{"formula": "hexagonal Ag2BrI", "sg": "No. 186", "case": "sheet, 3-layer slab", "xc": "r2SCAN+D3(BJ)", "cleavage energy E_cl [J/m2]": 0.3}
{"formula": "tetragonal intermetallic Ni3Au", "sg": "No. 139", "case": "Li-on-Ni substitution (site 1 of 2), 16.7% Li-doped", "xc": "hybrid DFT (HSE06)", "remark": "doubtful: the cell isn't fully relaxed", "electronic density of states near the Fermi level (within about 0.4 eV) [states/eV per atom]": 0.237, "degree of spin polarisation around E_F [%]": -4.75, "total magnetization of the cell [μ_B]": 4.894, "highest spin magnetic moment among all atomic sites [μ_B]": 1.028}